compound, space group, functional, result
TiSiC2, R3m, GW (G0W0 from PBEsol), calculated band gap E_g 1.75 eV
FePd (iron palladium), P63/mmc, EAM (force field), K_0 160 GPa